According to MACE-MPA-0 (machine-learned potential), rhombohedral MgZn4O5 (space group #160) (+2% biaxial strain in the (10-10) plane) has a volume per atom of 12.6 Å³ per atom.

At the GGA-PBE level, orthorhombic CuH2AsO4 (space group #33) (-0.5% uniaxial strain along [010]) (remark: doubtful: the gap is so narrow that the bands may be inverted) shows a harmonic mean of the directional hole effective masses of 4.146 mₑ.